At the DFT (PBEsol) level, Cu2AlTeSe2 in Cmc21 shows an E$_{form}$ of -0.33 eV/atom.
According to DFT (r2SCAN), BiNi$_{12}$Sn$_3$ in #123 has an E$_{form}$ of -0.04 eV/atom.